When a surface Zr atom (bonded to 6 O, and to C of the adsorbate; 1.4 Å below the adsorbate-free surface's top heavy atom) beside intact adsorbed GaMe3 on bare monoclinic ZrO2(-111) (coverage 0.75 per nm²) is calculated with r2SCAN ΔSCF on r2SCAN+rVV10 geometries (remark: its lab check passed, but had no case like this; less sure for a transition metal in a compound), the ΔBE(Zr 3d5/2) vs. the substrate peak is 0.18 eV, the Zr 3d5/2 initial-state shift vs. the substrate line is 0.17 eV and the Zr 3d5/2 XPS shift due to final-state effects, measured from the substrate's own peak is 0.01 eV.